Simulation summary

r2SCAN gives the tetragonal Ti₂Cu₃ (110) surface [P4/nmm] a work function of 4.47 eV.